compound, symmetry, system, functional, shortest distance from Cl to the nearest Cl [Å], shortest distance from Cl to the nearest Si [Å], shortest distance from Cl to the nearest Ru [Å], shortest distance from Si to the nearest Si [Å], shortest distance from Si to the nearest Ru [Å], shortest distance from Ru to the nearest Ru [Å]
RuSi, Pm-3m, "randomly placed Cl atoms on Si sites, 6.1 per 100 lattice sites, or 12% of the Si sites", GGA-PBEsol, 2.77, 2.73, 2.25, 2.73, 2.32, 2.72